| Crystal | Space group | System | Method | Remark | Result | measured |
|---|---|---|---|---|---|---|
| Sc2Ag2Al | Cmmm | (110) surface, 4.2 Å film | r2SCAN meta-GGA | - | surface energy 1.3 J/m2 | - |
| cubic Nb₄Mn₄Ru₄Al₃Ga | P-43m, No. 215 | - | DFT (PBEsol) | - | average volume per atom 14 Å³ per atom | - |
| orthorhombic YCoGe₂(001) slab | Cmcm, No. 63 | 6.1 Å slab | SOGGA | - | density of states N(E) averaged over approximately EF ± 0.2 eV 0.675 states/eV per atom | - |
| Cu4Mg2SiGeSe3S5 | Cm | - | PET-OMAD-S+D3(BJ) (machine-learned potential) | - | aggregate shear-wave velocity VS 2.335 km/s; Debye temperature ΘD from the average sound velocity 293.1 K | - |
| tetragonal BSi₂P | I-42d, No. 122 | - | PET-OMat-S+D3(BJ) (machine-learned potential) | - | Voigt–Reuss–Hill shear modulus 96.03 GPa; Hill Young's modulus EH 228.7 GPa; stiffness matrix element C11 220.0 GPa; stiffness matrix element C12 78.18 GPa; stiffness matrix element C13 73.87 GPa; stiffness matrix element C33 216.5 GPa | - |
| hexagonal Fr₃As(0001) slab | P6₃/mmc, No. 194 | 5.7 Å slab | r²SCAN+D3(BJ)+SOC | - | E_vac − E_CBM 1.7 eV | - |
| CrVMoO7 | P-1 | Sn substituting for Cr, 1 in 4 | r²SCAN+rVV10 | doubtful | calculated largest energy gap near the Fermi level 1.706 eV | - |
| cubic SnSiC₄N₈ | P-43m, No. 215 | - | HSE06 hybrid DFT | - | density 1.515 g cm⁻³; avg. NN distance rNN 1.288 Å; unit cell dimension a 6.955 Å; average nearest-neighbor distance around Si (CN = 4) 1.674 Å; average nearest-neighbor distance around Sn (CN = 4) 1.949 Å | - |
| tetragonal Sc₄Rh₃Cu(110) slab | P4/mmm, No. 123 | 4.5 Å slab | r²SCAN+SOC | - | electron work function 3.6 eV | - |
| CrIrNi | - | (010) surface slab, thickness ≈ 8 Å, indices referred to the ordered cell, V substituted for the outermost Cr | MS1 | - | density of states N(E) averaged over approximately EF ± 0.2 eV 0.954 states/eV per atom | - |
| cubic diyttrium carbide(001) slab | Fd-3m, No. 227 | 10.2 Å slab | r²SCAN+SOC | - | calculated band gap 0.0 eV | bulk Y2C (R-3m): band gap 0 eV (metallic, no gap) |
| rhombohedral CuGePSe(11-20) slab | R3m, No. 160 | 17.3 Å slab | r2SCAN meta-GGA | - | electron work function 4.8 eV | - |
| cubic HfNbMnCo(110) slab | F-43m, No. 216 | 4.3 Å slab | TASK | - | density of states N(E) averaged over approximately EF ± 0.2 eV 0.797 states/eV per atom; degree of spin polarisation around EF -59.42 %; largest local magnetic moment (spin contribution) 3.695 μ_B | - |
| trigonal Pt₅S₅Se₃Te₂ | P3m1, No. 156 | V_Te⁰ (site 2 of 2), 45-atom supercell, elemental reference states | r²SCAN+D3(BJ) | - | formation energy E_f 1.5 eV | - |
| monoclinic Ga₂Al₂AsSb₃ | Cm, No. 8 | - | r2SCAN meta-GGA | - | unit cell dimension a 7.414 Å; unit-cell edge length b 4.280 Å; c lattice constant 28.00 Å | - |
| RhZn2Ga | P63/mmc | (0001) surface, 11.9 Å film | DFT (PBEsol) | - | density of states N(E) averaged over approximately EF ± 0.2 eV 0.472 states/eV per atom | - |
| Ti4MoC4 | I4/m | - | PET-OMAD-S (machine-learned potential) | - | average volume per atom 11 Å³ per atom | - |
| Pt3In2 | P63/mmc | Sr substituting for In (site 1 of 3), 1 in 16 | r2SCAN meta-GGA | - | unit cell dimension a 5.615 Å; c lattice constant 13.97 Å; avg. dopant–NN distance (6 neighbors) 2.903 Å; change in average atomic volume 1.168 % | - |
| trigonal InAl₃As₃Sb | P3m1, No. 156 | - | DFT (PBEsol) | - | ΔEf -0.3 eV per atom | - |
| SrCa5Zn6 | Cmmm | (010) surface, 7.8 Å film | HSE12 | - | electron work function 3.1 eV | - |
| orthorhombic Sc₂NiPtPd₂ZnCd | I2₁2₁2₁, No. 24 | - | r2SCAN meta-GGA | - | density of states N(E) averaged over approximately EF ± 0.4 eV 0.469 states/eV per atom; mixing energy relative to Sc₂Pt₂Pd₂ZnCd and Sc₂Ni₂Pd₂ZnCd in the P-4m2 structure 6.947 meV atom⁻¹ | - |
| Fe4Co3 | R-3m | (0001) surface, 11.3 Å film | HSEsol | - | density of states N(E) averaged over approximately EF ± 0.2 eV 0.205 states/eV per atom; degree of spin polarisation around EF 33.74 %; largest local magnetic moment (spin contribution) 3.418 μ_B | - |
| Ruddlesden-Popper Ba2ZrO4 | I4/mmm | (100) surface, 10.4 Å film | HSE06 hybrid DFT | - | E_vac − E_CBM 0.9 eV | - |
| FeCo2PdNi4 | P-4m2 | - | PBEsol+DMFT | - | largest persistent d-electron local moment in the paramagnet 2.408 μ_B; largest instantaneous d-electron local moment 2.689 μ_B | - |